First-principles data

## V(111)/wz-AlN(0001)/V(111) heterostructure under short-circuit conditions, 8 cation planes thick, bcc V strained to fit the film, abrupt single-domain model, planes counted from the interface that the polarization points away from
r²SCAN+rVV10 results
remark: not checked against measurements; an electrode reconstructed
Fermi-level density of states of cation layer 7: 0.0035 per eV per cation
Fermi-level density of states of cation layer 8: 0.022 per eV per cation

## TiN/o-Hf$_{0.5}$Zr$_{0.5}$O$_{2}$/TiN stack in short circuit ((001)-oriented Pca2_1 film, Ti-terminated (111) electrodes), 8 cation planes thick, ordered alloy, rock-salt TiN strained to fit the film, abrupt single-domain model, polarization counted from cubic fluorite, with Hf in place of all the outermost cations at its top interface, polarized away from the top interface, planes counted from the interface that the polarization points away from
r²SCAN+rVV10 results
remark: not checked against measurements; the film became distorted at an interface
Fermi-level density of states of cation layer 7: 0.069 per eV per cation
Fermi-level density of states of cation layer 8: 0.34 per eV per cation

## polar Pca2_1 Hf$_{0.5}$Zr$_{0.5}$O$_{2}$(001) slab between the (110) faces of two tungsten electrodes shorted together, 8 cation planes thick, ordered alloy, bcc W strained to fit the film, abrupt single-domain model, polarization counted from cubic fluorite, with Sc in place of all the outermost cations and 1/2 O removed for each outermost cation at its top interface, polarized toward the top interface, planes counted from the interface that the polarization points away from
r²SCAN+rVV10 results
remark: not checked against measurements; the film became distorted at an interface
Fermi-level density of states of cation layer 7: 0.014 per eV per cation
Fermi-level density of states of cation layer 8: 0.17 per eV per cation

## polar Pca2_1 ZrO$_{2}$(001) slab between the (110) faces of two molybdenum electrodes shorted together, 8 cation planes thick, bcc Mo strained to fit the film, abrupt single-domain model, polarization counted from cubic fluorite, with 1 O added for each outermost cation at its top interface, polarized away from the top interface, planes counted from the interface that the polarization points away from
r²SCAN+rVV10 results
remark: not checked against measurements
Fermi-level density of states of cation layer 7: 0.0081 per eV per cation
Fermi-level density of states of cation layer 8: 0.17 per eV per cation

## a shorted capacitor of wurtzite Ga0.67Sc0.33N (0001) between CoAl(110) electrodes, 8 cation planes thick, ordered alloy with zigzag chains of the rarer cation, CsCl-type CoAl strained to fit the film, abrupt single-domain model, planes counted from the interface that the polarization points away from
r²SCAN+rVV10 results
remark: not checked against measurements; the electrode is strained by up to 6.6%
Fermi-level density of states of cation layer 7: 0.011 per eV per cation
Fermi-level density of states of cation layer 8: 0.054 per eV per cation